Computed values

We ran the Bethe-Salpeter equation (on r2SCAN's bands) on BaSiF6 [R-3, No. 148] (gap: HSE06) and found that its Bethe-Salpeter binding energy Eb of the first singlet exciton is 1.581 eV, its energy separation from S1 to the first bright excitonic state is 450 meV, its total oscillator strength f_tot of the first bright exciton is 3.93 per nm³, its oscillator strength of the first bright exciton along its strongest polarization direction is 5.9 per nm³ and its ΔEST is 245.1 meV.